- AgCd$_2$InS$_4$ in Cm: GW (G0W0 from r2SCAN) QP weight at the VBM 0.75, QP weight at the CBM 0.80